Within r2SCAN with semicore states, a Ga atom (bonded to 4 O at 1.80 to 1.89 Å) (the lower in coupling of 2 such) in amorphous InGaZnO4 (cooled at 270 K/ps) (defect-free, quenched sample 5) (remark: such values missed their lab check; a learned potential made the glass) is found to have a ⁷¹Ga QCC (C_Q) of 17.4 MHz.

Within transition-state theory on ωB97M-V//r2SCAN+rVV10 with a CCSD(T) cluster correction, the etch step (*O)2Si(OH)2 + HF(g) → (*O)SiF(OH)2 + *OH (HF breaking the Si-O back bond) on α-quartz SiO2(0001) with 9.7 geminal silanols per nm² (1.44 nm² cell) (remark: r2SCAN+rVV10 missed its lab check on barriers) is found to have a common logarithm of the reaction frequency per free site in s⁻¹ at 25 °C, gas supplied at 1 Torr of -18.8, a common logarithm of the reaction frequency per free site in s⁻¹ at 250 °C, gas supplied at 1 Torr of -9.7, a common logarithm of the reaction frequency per free site in s⁻¹ at 600 °C, gas supplied at 1 Torr of -4.8, a log10 k (k in s⁻¹) at 25 °C, starting from the adsorbed state of -15.3, a log10 k (k in s⁻¹) at 250 °C, starting from the adsorbed state of -3.3 and a log10 k (k in s⁻¹) at 600 °C, starting from the adsorbed state of 3.1.